Computed values

tetragonal ZrAg2 (space group I4/mmm, tetragonal), with the lattice vectors of YAg2 by HSE → frequency of the lowest Γ-point optical mode (negative values denote imaginary frequencies) 92.86 cm^-1
sulvanite Cu3NbTe4 by GGA-PBEsol → frequency of the lowest Γ-point optical mode (negative values denote imaginary frequencies) 63.48 cm^-1, κ_l,avg (300 K) 5.589 W m-1 K-1, average κ_L at 300 K (isotopically pure) 5.706 W m-1 K-1
Sr2MgCrO6 (space group I4/m) by r²SCAN → frequency of the lowest Γ-point optical mode (negative values denote imaginary frequencies) 25.68 cm^-1
MnP-type PdSi (space group Pnma), -1.2% uniaxial strain along [001] by r²SCAN → frequency of the lowest Γ-point optical mode (negative values denote imaginary frequencies) 86.20 cm^-1